Q: What does r2SCAN+rVV10 give for one H2O molecule on free-standing graphene with a four-atom hole (one C and its three neighbours) (bound by physisorption)?
A: The maximum displacement magnitude u_max among sheet atoms is 0.01 angstrom and the total spin moment Ms is 0.99 μ_B.